DFT (r2SCAN) predicts that Y₃InO(111) in Pm3̄m, cubic (terminated by half a plane of O over Y₃In) has a workfunction of 3.72 eV.